Computed values

## Langmuir–Hinshelwood step Al(CH3)2* + MoF5* → Al(CH3)2F* + MoF4* on Mo(110)
RPBE//rev-vdW-DF2 results
remark: only an estimate, as no saddle converged
reaction barrier referenced to the separately adsorbed reactants: 0.23 eV

## Langmuir–Hinshelwood step AlH3Cl* + RuCl3* → RuHCl3* + AlH2Cl* on Ru(0001)
optB88-vdW//rev-vdW-DF2 results
remark: the same calculation in rev-vdW-DF2 missed its lab check; only an estimate, as no saddle converged
reaction barrier referenced to the separately adsorbed reactants: 0.61 eV